Calculated properties

compound  space group  system  method  lowest zone-centre optic mode frequency (negative when imaginary) [cm-1]
WSe3  Im-3  -3% biaxial strain in the (001) plane  GFN1-xTB (tight binding)  94.10
V₂TiCN₂  P3m1  constrained to the TiW₂CN₂ lattice  PET-OMat-S (machine-learned potential)  129.2